LAK on r²SCAN geometries run on amorphous gallium zinc oxide with an atomic Ga:Zn ratio of 1:2, O atom (bonded to 1 Ga and 2 Zn; 3.49 Å from the defect) at an O vacancy holding two H (charge 0; as two H on metals; the missing O was bonded to 1 Ga and 3 Zn; nearest metals Ga at 1.8 Å, Zn at 2.1 Å, Zn at 2.2 Å, Zn at 3.1 Å and Zn at 3.2 Å) (remark: such values missed their lab check; a learned potential made the glass; includes a lasting rearrangement of the glass) finished: ¹⁷O quadrupole coupling constant (C_Q) = 3.76 MHz
r²SCAN with semicore states run on amorphous indium gallium oxide with an atomic In:Ga ratio of 1:2, O atom (bonded to 1 In and 2 Ga at 1.84 to 2.15 Å) (the lower in coupling of 2 such), defect-free, quenched sample 7 (remark: such values missed their lab check; a learned potential made the glass) finished: ¹⁷O quadrupole coupling constant (C_Q) = 4.92 MHz
LAK on r²SCAN geometries run on a-In–Ga–Zn–O with cation ratio In:Ga:Zn = 1:3:2, O atom (bonded to 2 Ga and 1 Zn at 1.84 to 1.94 Å), defect-free, quenched sample 8 (remark: such values missed their lab check; a learned potential made the glass) finished: ¹⁷O quadrupole coupling constant (C_Q) = 5.57 MHz
LAK on r²SCAN geometries run on amorphous indium gallium oxide with an atomic In:Ga ratio of 1:1, O atom (bonded to 1 In and 2 Ga; 2.60 Å from the defect) at an O vacancy with one H 2.1 Å away (charge -1; as H on metal; the missing O was bonded to 2 In and 1 Ga; the metals nearest to the vacant site are Ga at 1.6 Å, In at 2.0 Å, In at 2.2 Å, In at 3.7 Å and Ga at 3.7 Å) (remark: such values missed their lab check; a learned potential made the glass; it may ionize in a larger cell; metals trap two of the electrons, and in HSE06 such forms are almost never as stable as charge +1) finished: ¹⁷O quadrupole coupling constant (C_Q) = 5.39 MHz
HSE06 on r²SCAN geometries run on amorphous gallium zinc oxide with an atomic Ga:Zn ratio of 1:1, O atom (bonded to 2 Ga and 1 Zn; 3.77 Å from the defect) at interstitial H (charge -1; as a hydroxyl; nearest metals Ga at 2.5 Å, Zn at 2.6 Å, Zn at 2.7 Å, Ga at 2.7 Å and Ga at 3.6 Å) (remark: such values missed their lab check; a learned potential made the glass; metals trap two of the electrons; includes a lasting rearrangement of the glass) finished: ¹⁷O quadrupole coupling constant (C_Q) = 5.87 MHz
HSE06 on r²SCAN geometries run on amorphous indium zinc oxide with an atomic In:Zn ratio of 1:3, O atom (neighbours Zn at 1.89 Å (which has 4 O), Zn at 1.94 Å (3 O), In at 2.08 Å (5 O); 2.73 Å from the defect) at an O vacancy with one H 3.0 Å away (charge -1; as H on metal; the missing O was bonded to 1 In and 3 Zn; the metals nearest to the vacant site are Zn at 1.4 Å, Zn at 1.5 Å, In at 2.1 Å, Zn at 2.5 Å and Zn at 3.2 Å) (remark: such values missed their lab check; a learned potential made the glass; it may ionize in a larger cell; metals trap two of the electrons, and in HSE06 such forms are almost never as stable as charge +1) finished: ¹⁷O quadrupole coupling constant (C_Q) = 4.71 MHz, quadrupole asymmetry parameter η = 0.53
LAK on r²SCAN geometries run on a-In–Ga–Zn–O with cation ratio In:Ga:Zn = 1:4:1, O atom (bonded to 1 In, 2 Ga and 1 Zn; 2.82 Å from the defect) at interstitial H (charge -1; as H on metal; nearest metals Ga at 1.6 Å, Ga at 2.1 Å, In at 3.1 Å, Ga at 3.3 Å and Ga at 3.4 Å) (remark: such values missed their lab check; a learned potential made the glass; usually not the lowest form at this charge; includes a lasting rearrangement of the glass; the sign means little, as η is near 1) finished: ¹⁷O quadrupole coupling constant (C_Q) = 1.15 MHz
r²SCAN with semicore states run on amorphous indium gallium oxide with an atomic In:Ga ratio of 1:5, O atom (bonded to 1 In and 2 Ga at 1.84 to 2.18 Å), defect-free, quenched sample 3 (remark: such values missed their lab check; a learned potential made the glass) finished: ¹⁷O quadrupole coupling constant (C_Q) = -5.59 MHz
HSE06 on r²SCAN geometries run on amorphous gallium zinc oxide with an atomic Ga:Zn ratio of 1:5, O atom (bonded to 4 Zn; 3.26 Å from the defect) at an O vacancy holding two H (charge +2; as one H on metal and a hydroxyl; the missing O was bonded to 4 Zn; nearest metals Zn at 1.9 Å, Zn at 2.0 Å, Zn at 2.4 Å, Zn at 2.7 Å and Zn at 3.5 Å) (remark: such values missed their lab check; a learned potential made the glass) finished: ¹⁷O quadrupole coupling constant (C_Q) = -2.08 MHz
LAK on r²SCAN geometries run on a-In–Ga–Zn–O with cation ratio In:Ga:Zn = 3:2:1, O atom (bonded to 2 In, 1 Ga and 1 Zn; 3.52 Å from the defect) at interstitial H (charge +1; as a hydroxyl; nearest metals In at 2.5 Å, Zn at 2.5 Å, Zn at 2.8 Å, In at 2.9 Å and In at 3.0 Å) (remark: such values missed their lab check; a learned potential made the glass) finished: ¹⁷O quadrupole coupling constant (C_Q) = 1.53 MHz
r2SCAN run on a-In–Ga–Zn–O with cation ratio In:Ga:Zn = 2:3:1, O atom (bonded to 2 In, 1 Ga and 1 Zn; 3.67 Å from the defect) at interstitial H (charge +1; as a hydroxyl; nearest metals Ga at 2.4 Å, Ga at 2.6 Å, In at 2.7 Å, Ga at 2.8 Å and Ga at 3.0 Å) (remark: such values missed their lab check; a learned potential made the glass) finished: ¹⁷O quadrupole coupling constant (C_Q) = -2.05 MHz, quadrupole asymmetry parameter η = 0.39
LAK on r²SCAN geometries run on amorphous gallium zinc oxide with an atomic Ga:Zn ratio of 2:1, O atom (bonded to 3 Ga and 1 Zn; 3.43 Å from the defect) at an O vacancy holding two H (charge +2; as one H on metal and a hydroxyl; the missing O was bonded to 2 Ga and 1 Zn; nearest metals Ga at 1.8 Å, Ga at 1.9 Å, Zn at 3.2 Å, Ga at 3.4 Å and Ga at 3.5 Å) (remark: such values missed their lab check; a learned potential made the glass) finished: ¹⁷O quadrupole coupling constant (C_Q) = 2.75 MHz
LAK on r²SCAN geometries run on amorphous In-Ga-Zn oxide (In:Ga:Zn = 1:2:1), O atom (bonded to 1 In and 3 Zn; 3.48 Å from the defect) at an O vacancy (charge +2; the missing O was bonded to 1 In, 1 Ga and 1 Zn; nearest metals Zn at 2.5 Å, In at 2.8 Å, Ga at 2.9 Å, Ga at 3.2 Å and Zn at 3.3 Å) (remark: such values missed their lab check; a learned potential made the glass) finished: ¹⁷O quadrupole coupling constant (C_Q) = 3.25 MHz
r²SCAN with semicore states run on amorphous In-Zn oxide (In:Zn = 1:5), O atom (bonded to 3 In and 1 Zn at 1.94 to 2.55 Å), defect-free, quenched sample 3 (remark: such values missed their lab check; a learned potential made the glass) finished: ¹⁷O quadrupole coupling constant (C_Q) = 3.17 MHz
r2SCAN run on InGaZnO4 in a low-density amorphous state at 4.75 g/cm³, O atom (bonded to 2 In and 1 Ga; 3.16 Å from the defect) at interstitial H (charge -1; as a hydroxyl; nearest metals Zn at 2.6 Å, Zn at 2.7 Å, In at 3.0 Å, Ga at 3.5 Å and In at 3.8 Å) (remark: such values missed their lab check; a learned potential made the glass; the structure isn't a minimum in HSE06; metals trap two of the electrons, and in HSE06 such forms are almost never as stable as charge +1; includes a lasting rearrangement of the glass) finished: ¹⁷O quadrupole coupling constant (C_Q) = 4.86 MHz, quadrupole asymmetry parameter η = 0.27
HSE06 on r²SCAN geometries run on a-In–Ga–Zn–O with cation ratio In:Ga:Zn = 10:1:1, O atom (bonded to 3 In and 1 Zn; 3.56 Å from the defect) at an O vacancy with one H 2.6 Å away (charge -1; as H on metal; the missing O was bonded to 3 In; the metals nearest to the vacant site are In at 1.9 Å, In at 2.2 Å, In at 2.3 Å, In at 2.9 Å and Zn at 3.2 Å) (remark: such values missed their lab check; a learned potential made the glass; it may ionize in a larger cell; metals trap two of the electrons, and in HSE06 such forms are almost never as stable as charge +1) finished: ¹⁷O quadrupole coupling constant (C_Q) = 3.63 MHz